We ran PBEsol on a (110) slab of ZrHfCSi in P4/mmm (d_slab = 10.0 Å) and found that its surface energy per unit area is 1.07 J/m^2.

We ran PBEsol on a (100) slab of Mn2B in I4/mcm (d_slab = 10.0 Å) (remark: doubtful) and found that its surface energy per unit area is 4.11 J/m^2.

When a (100) slab of SrLi2AsH in Cmcm (d_slab = 8.4 Å) is calculated with SCAN (remark: doubtful: it includes the strain energy of another functional's geometry), the surface energy per unit area is 0.72 J/m^2.

When a (100) slab of Pd2BaSb2 in P4/nmm (d_slab = 4.7 Å) is calculated with r²SCAN+SOC (remark: doubtful: it includes the strain energy of another functional's geometry), the surface energy per unit area is 0.62 J/m^2.

When a (001) slab of Zn2Au2Ti in Cmcm (d_slab = 6.5 Å) is calculated with r²SCAN+SOC, the surface energy per unit area is 1.34 J/m^2.

We ran SevenNet-l3i5 (machine-learned potential) on the (11-20) surface of InGa2N2As in P3m1 (3.6 Å film) and found that its surface energy per unit area is 0.35 J/m^2.

When a (110) slab of rock-salt LiI (d_slab = 4.2 Å) is calculated with HSE06, the surface energy per unit area is 0.11 J/m^2.

When a (101) slab of Al5Pt4Rh in P4/m (d_slab = 11.3 Å) is calculated with r²SCAN+SOC (remark: doubtful: it includes the strain energy of another functional's geometry), the surface energy per unit area is 1.63 J/m^2.